DFT results

[HSE06 ΔSCF on r2SCAN+rVV10 geometries] bare monoclinic HfO2(-111), C atom (bonded to 3 H and N; one of 5 alike) of intact adsorbed ZrCp(NMe2)3, coverage 0.76 per nm² (remark: its lab check passed, but had no case like this): core-level C 1s binding energy (from the vacuum level of the adsorbate-free surface, calibrated to one measured line) = 290.43 eV